compound & space group & functional & result \\
\hline
CuBiO2 & P3m1 & mBJ & mean electron mass 3.76 m_e \\
ordered PbS$_{0.25}$Se$_{0.75}$ & Pmm2, no. 25 & r2SCAN+rVV10 & energy of formation -0.7 eV/atom \\